DFT results

[r²SCAN+rVV10] amorphous HfO2 with 6.7 OH per nm², tetrakis(dimethylamido)hafnium adsorbed on a full inhibitor layer of acetic acid (bound by AcOH + OH* → C2H3O2* + H2O; 6.7 per nm²), less one molecule per cell,, 1.19 nm² cell (remark: one patch of a glass that a learned potential made): shortest distance from the molecule's Hf to an inhibitor's O = 2.23 Å, height of the precursor's Hf above the undisturbed layer's top heavy atom = 0.6 Å, net Bader charge of the adsorbed molecule = 0.03 e
[optB88-vdW//r²SCAN+rVV10] bare TiN(100), tricarbonyl(trimethylenemethane)ruthenium adsorbed on a full inhibitor layer of benzaldehyde (bound by benzaldehyde → benzaldehyde*; 2.2 per nm²), less one molecule per cell,, 1.78 nm² cell (remark: not checked against measurements): molecular adsorption energy (negative if bound) = -1.05 eV
[transition-state theory on rev-vdW-DF2//r²SCAN+rVV10] a-SiO2 (4.1 OH/nm²), reaction O-[C3H9Si]* + Ru(EtCp)(NC4H4) → O-Ru(NC4H4)* + [C3H9Si]EtCp (Ru(EtCp)(NC4H4) = (ethylcyclopentadienyl)(pyrrolyl)ruthenium) at a full inhibitor layer of (dimethylamino)trimethylsilane (bound by SiMe3(NMe2) + H* → SiC3H9* + C2H7N; 2.8 per nm²), less one molecule per cell,, 1.45 nm² surface unit cell, gas-phase pressure of 10 Pa (remark: not checked against measurements; a higher saddle may lie on the way; from a constrained structure, not a true saddle; one patch of a glass that a learned potential made; the slab has a lower form; with estimated vibrations): log10 of the rate constant of the reaction from the adsorbed state in s⁻¹ (250 °C) = -25.6